When Bi at the Hf position in BaB₂HfO₆ (R3̄) (1 out of 4) is calculated with vdW-DF2, the net magnetic moment of the simulation cell (spin only) is 0.999 Bohr magnetons and the largest on-site spin moment is 0.158 Bohr magnetons.